DFT results

[DFT-LDA] Mg2Zn3SSe4 [Imm2], (010) surface, 8.1 Å film: conduction band minimum below the vacuum level = 3.90 eV
[HISS+SOC] trigonal Li2TeCl6 [P-31m, trigonal], isolated sheet, 1-layer slab: conduction band minimum below the vacuum level = 4.28 eV
[MS1] orthorhombic CuGe2P3 [Imm2, orthorhombic], (100)-oriented surface, 7.6-Å-thick slab: conduction band minimum below the vacuum level = 5.02 eV
[HISS+SOC] MgSnAt4 [C2/m], sheet, 1 layer: conduction band minimum below the vacuum level = 3.31 eV
[HISS] SrWO4 [Cmc21], (010) surface, 14.5 Å film: conduction band minimum below the vacuum level = 4.01 eV
[HSE06 hybrid DFT] In3Al2N4As [R3m], (11-20) surface, 7.0 Å film: conduction band minimum below the vacuum level = 4.32 eV
[DFT-LDA] trigonal Mg5CaP4 [P-3m1, trigonal], (11-20)-oriented surface, 6.3-Å-thick slab: conduction band minimum below the vacuum level = 3.89 eV
[r2SCAN meta-GGA] trigonal Zr2HfSiC4 [P3m1, trigonal], (11-20)-oriented surface, 5.2-Å-thick slab: conduction band minimum below the vacuum level = 2.83 eV
[GAM] Ge6SnSe8, isolated sheet: conduction band minimum below the vacuum level = 4.48 eV
[WC] monoclinic HgAg2GeS3Te [Cm, monoclinic], (010)-oriented surface, 8.0-Å-thick slab: conduction band minimum below the vacuum level = 4.38 eV
[GGA-PBEsol] Ge2Si10H3, isolated sheet, Cl substituted for the outermost H atoms: conduction band minimum below the vacuum level = 5.10 eV
[HISS] tetragonal B3N2P [I-4m2, tetragonal], (100)-oriented surface, 8.3-Å-thick slab: conduction band minimum below the vacuum level = 3.91 eV
[r2SCAN-L] tetragonal TiZr2O6 [P4_2/mnm, tetragonal], (100)-oriented surface, 7.1-Å-thick slab: conduction band minimum below the vacuum level = 4.57 eV
[HSE06 hybrid DFT] orthorhombic BiGaSr [Pnma, orthorhombic], (010)-oriented surface, 9.7-Å-thick slab: conduction band minimum below the vacuum level = 3.55 eV
[HSE06 hybrid DFT] UBi2O6 [P-3m1], (10-11) surface, 9.5 Å film: conduction band minimum below the vacuum level = 3.38 eV
[HSE06 hybrid DFT] MoWS3Se, isolated sheet (remark: doubtful): conduction band minimum below the vacuum level = 4.07 eV
[vdW-DF3-opt2] rhombohedral Zn4SSe2Te [R3m, rhombohedral], (11-20)-oriented surface, 4.0-Å-thick slab: conduction band minimum below the vacuum level = 3.58 eV
[r2SCAN+rVV10] InMnF3 [Ama2], (100) surface, 4.1 Å film (remark: not the ground state): conduction band minimum below the vacuum level = 2.70 eV
[DFT-LDA] cubic SnSrF6 [Fm-3m, cubic], (001)-oriented surface, 4.4-Å-thick slab: conduction band minimum below the vacuum level = 3.50 eV
[WC] tetragonal Al2CS [I-42d, tetragonal], (110)-oriented surface, 8.9-Å-thick slab: conduction band minimum below the vacuum level = 4.06 eV
[HSE06 hybrid DFT] Li2O, (311)-oriented film, ~14 Å thick, outermost Li replaced by Ag: conduction band minimum below the vacuum level = 3.00 eV
[GGA-PBEsol] YTaO4 [I41md], (110) surface, 4.9 Å film: conduction band minimum below the vacuum level = 3.29 eV
[r2SCAN+rVV10] monoclinic WO2Cl2 [Cc, monoclinic], isolated sheet, 1-layer slab: conduction band minimum below the vacuum level = 5.85 eV
[vdW-DF2] trigonal AlInPSb [P3m1, trigonal], (11-20)-oriented surface, 6.4-Å-thick slab: conduction band minimum below the vacuum level = 4.31 eV